Calculated properties

HSE06 on r2SCAN geometries run on low-density amorphous structure of InGaZnO4 at 4.75 grams per cubic centimetre, In atom (bonded to 6 O; 2.82 Å from the defect) at interstitial H (charge -1; as a hydroxyl; nearest metals In at 2.7 Å, In at 2.8 Å, In at 2.8 Å, Ga at 2.8 Å and Ga at 2.9 Å) (remark: such values missed their lab check, which had only other elements; a learned potential made the glass; it may ionize in a larger cell; metals trap two of the electrons, and in HSE06 such forms are almost never as stable as charge +1; includes a lasting rearrangement of the glass) finished: ¹¹⁵In quadrupolar coupling constant C_Q = 203 MHz